First-principles data

eta2-AlCu
functional: GGA-PBE
density of states within about 0.2 eV of the Fermi level: 0.215 states/eV per atom

SnSi3Ge4 (space group #115), -1.6% uniaxial strain parallel to [001]
functional: GFN1-xTB (tight binding)
remark: without LO-TO splitting
highest zone-center phonon: 347 cm-1